Computed values

ZnV3O7 (zinc vanadium oxide) in Pnma; HSE06; highest V on-site moment magnitude within atom-centered spheres: 0.72 μB
intermetallic La7Pt4Au in Cm; r2SCAN; La–Pt nearest-neighbor distance: 2.89 angstrom; La–Au nearest-neighbor distance: 3.05 angstrom
intermetallic Mg2Bi in I4/mmm; r2SCAN; Bi 6s PDOS per atom integrated over occupied states: 1.9; centroid of the occupied Bi 6s PDOS (EF = 0): -11.36 eV; Bi 6p PDOS per atom integrated over occupied states: 4.7; centroid of the occupied Bi 6p PDOS (EF = 0): -2.89 eV
intermetallic La12Ir6Sn in Im-3; r2SCAN; imaginary part of the interband dielectric function at 0.5 eV: 58; imaginary part of the interband dielectric function at 0.75 eV: 47; imaginary part of the interband dielectric function at 1 eV: 42; imaginary part of the interband dielectric function at 1.25 eV: 38; imaginary part of the interband dielectric function at 1.5 eV: 29; imaginary part of the interband dielectric function at 2 eV: 18
intermetallic Ce2In in P6_3/mmc; r2SCAN; Ce–In nearest-neighbor distance: 3.22 angstrom; smallest cerium–cerium separation d_min: 3.38 angstrom
CaCoB14 (calcium cobalt boride) in Imma; HSE06; theoretical minimum vertical gap between the valence and conduction bands: 1.69 eV
La2Pd3AgSi4 (lanthanum palladium silver silicide) in P-4m2; r2SCAN; imaginary part of the interband dielectric function at 3 eV: 8.7; imaginary part of the interband dielectric function at 5 eV: 7.1
AgCu2SiSe4 in I-42m; r2SCAN; ε′(633 nm): 4.5; dielectric loss factor ε″ at 633 nm wavelength: 0.52
LiUSiO5 in C2/c; r2SCAN+U shifted to the HSE06 gap; photon energy hν at the 1 per micron onset of direct absorption: 5.19 eV; theoretical offset of the absorption onset above the band gap: 1.20 eV; photon energy hν at the 10 per micron onset of direct absorption: 5.38 eV; absorption coefficient at 589 nm from direct transitions: 0.00 per μm; theoretical maximum power conversion efficiency of a 0.5 μm thick solar cell from direct absorption: 0.0 %
CsMnSbS3 in Cmcm; r2SCAN+rVV10 shifted to the HSE06 gap; refractive index n (λ → ∞): 3.13; clamped-ion dielectric permittivity ε(∞): 9.78; real part of the complex refractive index at 589 nm: 2.62; birefringence Δn at long wavelengths: 1.453; Δn(589 nm): 1.317; photon energy hν at the 1 per micron onset of direct absorption: 0.99 eV
Ta2Ir2SnGe in Pm; r2SCAN shifted to the HSE06 gap; b-axis refractive index at 589 nm: 4.67; refractive index at 589 nm for light polarized at 7° to a: 4.68; index of refraction at 589 nm almost perpendicular to the ab-plane: 4.70
intermetallic Sr2AgSn2 in C2/m; r2SCAN; intraband plasma frequency: 2.73 eV; Fermi velocity vF (rms): 4.78 ×10⁵ m/s; ρ0λ product: 32.9 ×10⁻¹⁶ Ω m²; plasma frequency along the direction where it is lowest: 1.90 eV; largest intraband plasma frequency: 3.42 eV; resistivity × MFP along the best axis: 22.1 ×10⁻¹⁶ Ω m²
K2TlIrBr6 (potassium thallium iridium bromide) in R-3; r2SCAN+rVV10 shifted to the HSE06 gap; photon energy hν at the 1 per micron onset of direct absorption: 2.85 eV; theoretical offset of the absorption onset above the band gap: 0.17 eV; photon energy hν at the 10 per micron onset of direct absorption: 3.50 eV; absorption coefficient at 589 nm from direct transitions: 0.00 per μm; theoretical maximum power conversion efficiency of a 0.5 μm thick solar cell from direct absorption: 5.9 %
UPt2Si2 (uranium platinum silicide) in C2/m; r2SCAN; theoretical energy gap: 0.00 eV [experiment: UPt2Si2 (CaBe2Ge2 type, P4/nmm): band gap 0 eV (a metal, no gap)]
intermetallic BaPtZn2Ga in Imm2; r2SCAN; intraband plasma frequency: 4.69 eV; Fermi velocity vF (rms): 6.51 ×10⁵ m/s; ρ0λ product: 15.5 ×10⁻¹⁶ Ω m²; plasma frequency along the direction where it is lowest: 3.28 eV; largest intraband plasma frequency: 5.71 eV; resistivity × MFP along the best axis: 10.6 ×10⁻¹⁶ Ω m²
SrAu2As4 in Fddd; r2SCAN+rVV10; average Sr Bader charge: 1.53 e; average Au Bader charge: -0.43 e; average As Bader charge: -0.17 e
YbZr2H7 in I4mm; r2SCAN; H 1s PDOS per atom integrated over occupied states: 1.1; centroid of the occupied H 1s PDOS (EF = 0): -5.89 eV
AgB2O4 in I-42d; r2SCAN; average Ag Bader charge: 1.08 e; average B Bader charge: 2.44 e; average O Bader charge: -1.49 e
C10H9ClN4OS in P-1; r2SCAN+rVV10; electron effective mass along a: 7.8 m0; effective electron mass at 5° to the b* axis: 17 m0
intermetallic LaCo2Zn9 in I4_1/amd; r2SCAN; formation energy from the elements: -0.20 eV atom⁻¹
Cs2MoBr2Cl4 in I4/mmm; r2SCAN+U+rVV10; EFG Vzz (Cs): 3.26 ×10²¹ V/m²; EFG asymmetry parameter η at the Cs site: 0.00; size of the Cs NMR quadrupolar coupling CQ: 0.271 MHz; highest zero-field quadrupole resonance frequency of the Cs nuclei: 0.058 MHz; EFG Vzz (Mo): -13.0 ×10²¹ V/m²; EFG asymmetry parameter η at the Mo site: 0.00
Sc3Zr3TiN8 (scandium zirconium titanium nitride) in R-3m; r2SCAN; elastic tensor component C11: 454 GPa; elastic tensor component C12: 114 GPa; elastic tensor component C13: 108 GPa; elastic tensor component C33: 401 GPa; elastic tensor component C44: 155 GPa; elastic tensor component C14: -4.7 GPa
Sc2WRu5Si2 (scandium tungsten ruthenium silicide) in P4/mbm; r2SCAN; orbital-resolved DOS at EF for Sc 3d (eV⁻¹ per Sc atom): 0.034; orbital-resolved DOS at EF for W 5d (eV⁻¹ per W atom): 0.19; orbital-resolved DOS at EF for Ru 4d (eV⁻¹ per Ru atom): 0.092; orbital-resolved DOS at EF for Si 3p (eV⁻¹ per Si atom): 0.017
SnSi2Se6 in C2/c; r2SCAN+rVV10; V/N: 27.1 Å3/atom